Calculated properties

formula  space group  case  theory  result
orthorhombic K1 Na2 Rb1 S1 Se1  Imm2, no. 44  -  vdW-DF2  calculated energy band gap 1.96 eV
monoclinic Cd1 Mg1 Pb4 S2 Se4  Cm, no. 8  -  r2SCAN  max. Γ phonon freq. (computed cell) 296.7 cm^-1; energy relative to the composition-weighted average of MgPb₂SSe₂ and CdPb₂SSe₂ in their Cmc21 forms 0.342 meV/atom
tetragonal scandium tin telluride ScSnTe  P4/nmm, no. 129  -1% biaxial strain in the (001) plane  PBEsol  cell length a 4.011 Å; lattice constant c 8.896 Å; mass per unit volume 6.758 g/cc; mean nearest-neighbour (NN) spacing 2.928 Å; distance from tellurium to the closest atom in its first coordination shell 2.974 Å; maximum distance from Te to its first-shell neighbors 3.087 Å
rhombohedral CdSnO₃ (cadmium metastannate)  R3c, no. 161  -  PET-OMat-S (machine-learned potential)  lowest Γ-point phonon frequency excluding acoustic modes (imaginary reported as negative) 102.8 cm^-1; average lattice thermal conductivity at 300 K 6.420 W/mK; κ_L (⊥ c, 300 K) 6.453 W/mK; c-axis lattice thermal conductivity at 300 K 6.353 W/mK; average κ_L at 300 K (isotopically pure) 6.484 W/mK